Computed values

cubic TaWMoRu [F$\bar{4}$3m, cubic] / MACE-MPA-0 (machine-learned potential) / bulk modulus 294 GPa
tetragonal OsO$_{2}$ [P4$_{2}$/mnm, tetragonal] / PET-OMAD-S (machine-learned potential) / bulk modulus 289 GPa
tetragonal LaScP$_{2}$ [P4/mmm, tetragonal] / PET-OMAD-S (machine-learned potential) / bulk modulus 76 GPa
InAlN2 [P3m1] / GGA-PBEsol / bulk modulus 162 GPa
trigonal SrGaSnH [P3m1, trigonal] / PET-OMAD-S (machine-learned potential) / bulk modulus 42 GPa
SrCaW2O8 [I-4] / PET-OMAD-S (machine-learned potential) / bulk modulus 75 GPa
tetragonal Ru$_{3}$Ag [P4/mmm, tetragonal] / r²SCAN / bulk modulus 231 GPa
LaAl2As2 [P-3m1] / GGA-PBEsol / bulk modulus 67 GPa
tetragonal TiRhAl$_{2}$ [P4/mmm, tetragonal] / GGA-PBEsol / bulk modulus 157 GPa
cubic Cu$_{3}$AgBr$_{4}$ [Pm$\bar{3}$m, cubic] / GFN1-xTB (tight binding) / bulk modulus 65 GPa
rhombohedral Al4C3 [R-3m], +0.5% biaxial strain in the (0001) plane / GGA-PBEsol / bulk modulus 160 GPa; vs experiment: unstrained Al4C3 (R-3m): bulk modulus = 233 GPa
TiC [Fm-3m], on the lattice of ZrC / PET-MAD-S 1.6 (machine-learned potential) / bulk modulus 107 GPa; vs experiment: unstrained TiC (NaCl structure, Fm-3m): bulk modulus = 242 GPa (from elastic constants)
tetragonal WMoGe$_{2}$Si$_{2}$ [P4/mmm, tetragonal] / GGA-PBEsol / bulk modulus 205 GPa
β-PbF$_{2}$, at 5 GPa / GGA-PBEsol / bulk modulus 100 GPa; vs experiment: PbF2 (fluorite, Fm-3m) at ambient pressure: bulk modulus = 61.07 GPa (single crystal, 300 K, adiabatic, ultrasonic pulse)
WC-type ZrS [P$\bar{6}$m2, hexagonal] / GGA-PBEsol / bulk modulus 154 GPa
HgH2 [P42/mnm] / GGA-PBEsol / bulk modulus 14 GPa